Simulation summary

When an F atom (bonded to 2 Al of the surface) of the adsorbed product of the step MoF6 → MoF5* + F* on adsorbate-free Al(111) (coverage 0.91 per nm²) is calculated with RPBE ΔSCF on r²SCAN+rVV10 geometries (remark: not checked against measurements; the product may have lower forms), the F 1s core-electron binding energy shift (ΔCEBE) relative to F bound to Mo in an isolated MoF₆ molecule once the adsorbate-free substrate's work function is added is -3.00 eV.

When a substitutional Ru impurity at the B site (RuB) in zinc-blende BP (charge +1, no free-carrier scattering, 1e20 defects/cm³, 300 K, relaxation-time approximation) is calculated with PBEsol (partly with r²SCAN force constants) + T-matrix and Boltzmann transport (remark: the same calculation in r2SCAN missed its lab check on dopants that give free carriers; from a small supercell, whose images affect the defect strongly), the phonon frequency at 50% thermal conductivity accumulation is 5.6 THz and the MFP at the 50% point of the phonon thermal conductivity accumulation function is 110 nm.